Computed values

monoclinic InGaZnO4 (P2/m), hafnium atom occupying an indium lattice site adjacent to a zinc vacancy, Ga and Zn ordered in rows, charge 0, spin 1/2, on the In site with 6 O at a mean 2.19 Å, about C1 symmetry, nucleus: In with 6 O at 2.11 to 2.24 Å, 4.75 Å from the atom with the most spin | DD-PBE0 on HSE06 geometries (remark: this charge is never the stable one; the isotropic part lacks core polarization) | ¹¹⁵In isotropic hyperfine constant -8.17 MHz | axial hyperfine parameter b for indium-115 (with A∥ = a + 2b) 0.46 MHz
bixbyite In2O3 (Ia-3), zinc atom occupying an indium lattice site, charge +1, spin 1, on the In site with 6 O at a mean 2.19 Å, about C2 symmetry, nucleus: In with 6 O at 2.14 to 2.21 Å, 2.16 Å from the atom with the most spin, mean of 2 alike | DD-PBE0 on HSE06 geometries (remark: a lower, rearranged state exists; the isotropic part lacks core polarization) | ¹¹⁵In isotropic hyperfine constant -66.8 MHz | axial hyperfine parameter b for indium-115 (with A∥ = a + 2b) -1.76 MHz